Computed values

GLLB-SC predicts that SrPtH4 [Immm] has a directional harmonic mean hole mass ⟨1/mh*⟩⁻¹ of 0.691 m₀. EAM (force field) gives the Au3Ag4(010) surface [Immm] (10.2 Å film) a surface energy σ of 1.01 J/m2. HSE06 gives the Ca4Zn3In(100) surface [I4/mmm] (7.8 Å film) a work function of 3.28 eV. r²SCAN predicts that the Nb4W3Mo2(10-10) surface [P-3m1] (11.7 Å film) has a work function of 3.95 eV. r²SCAN gives the Mg4AgGa5(110) surface [P4/mmm] (8.4 Å film) a work function of 3.92 eV. r2SCAN+rVV10 predicts that Mn4Rh4Co3IrSi4 [P-43m] has a net spin moment of 1.25 μB per atom. HSE06 gives Mg4Ta3TiN8 [R-3m] a density of states N(E) averaged over approximately EF ± 0.4 eV of 0.212 states/eV per atom. AM05 gives a neutral Ti-on-Zr antisite defect (Ti_Zr) in ZrTiSn [P31m] (27-atom cell) a density of states N(E) averaged over approximately EF ± 0.4 eV of 0.834 states/eV per atom. HSE06 gives the MgBeZnTe3(11-20) surface [P3m1] (6.4 Å film) a calculated band gap Eg of 2.48 eV. PBEsol+DMFT gives Fe2Pt2Ni3 [I4/mmm] a highest long-lived on-site d-electron moment in the paramagnetic (PM) phase of 2.298 μB and a largest instantaneous d-electron local moment of 2.663 μB. LDA gives Ag-site Cd (Cd_Ag) in CaAgBi [Cmc21] (1 in 8) a calculated occupied-unoccupied gap of 0.000 eV. HISS predicts that the CdGa2HfO6(11-20) surface [P-3m1] (3.4 Å film) has an electron affinity (EA) of 3.35 eV.